Simulation summary

- ThCu<sub>5</sub>Sb<sub>3</sub> [Cmcm], compare: mixture: RPBE RPBE equilibrium volume 19.98 Å³/atom, E<sub>form</sub> (GGA-RPBE) -0.146 eV atom⁻¹
- Bi<sub>2</sub>TeS<sub>2</sub> [Pnma]: r2SCAN+rVV10 theoretical density 7.04 g/cm³, E<sub>coh</sub> 3.12 eV atom⁻¹
- Tl2Sn2TaO5 [P21/c]: DFT-r2SCAN heat of formation -1.8 eV atom⁻¹
- Hf<sub>2</sub>TiO<sub>5</sub> [Pnma]: r2SCAN+U largest atom-resolved magnetic moment 0.98 μB, μ_0M_s 0.00 T, energy advantage of parallel spin alignment over the best alternative arrangement -87 meV per magnetic atom